Computed values

| Crystal | Symmetry | System | Method | Remark | Calculated bandgap [eV] |
|---|---|---|---|---|---|
| La₅KS₈ | #82 | - | M05-2X | - | 5.1 |
| Cs₂NaMnH₆ | #164 | +3% biaxial strain parallel to (0001) | HSE06 | doubtful: the k-points may have missed a band edge, or a crossing of bands | 2.5 |